Computed values

CaMg4NbO6 (C2/m); WC (remark: doubtful: it includes the strain energy of another functional's geometry); Mg5NbO6–Ca5NbO6 mixing energy (C2/m endmembers as reference) 3.083 meV/atom
Ca4MgNbO6 (C2/m); OFR2 (remark: doubtful: it includes the strain energy of another functional's geometry); Mg5NbO6–Ca5NbO6 mixing energy (C2/m endmembers as reference) 20.08 meV/atom